bare molybdenum(110) versus amorphous SiO₂, OH coverage 4.1 nm⁻², initial uptake of dicarbonyl(cyclopentadienyl)cobalt with no inhibitor, precursor partial pressure 10 Pa by transition-state theory on rev-vdW-DF2//r²SCAN+rVV10 (no better than guessing on published processes) (remark: this method missed its lab check on sticking probabilities; first steps on ideal surfaces, not a film's selectivity; one patch of a glass that a learned potential made; the slab has a lower form; this approach missed its lab check on selectivity; uptake on Mo(110) may be too high; uptake on SiO2 may be too low) => log10 of the relative uptake rate on Mo(110) versus SiO₂ at 150 °C 18.4, log10 of the relative uptake rate on Mo(110) versus SiO₂ at 250 °C 15.8, log10 of the relative uptake rate on Mo(110) versus SiO₂ at 350 °C 13.9